Computed values

HSE06 with spin–orbit coupling predicts that electrons in Y$_3$InO$_6$ in Cmc2$_1$ has a Seebeck coefficient at 600 K and a carrier concentration of 1e+18 cm⁻³ of -491 μV/K, a Seebeck coefficient at 600 K and a carrier concentration of 1e+19 cm⁻³ of -296 μV/K and a Seebeck coefficient at 600 K and a carrier concentration of 1e+20 cm⁻³ of -123 μV/K.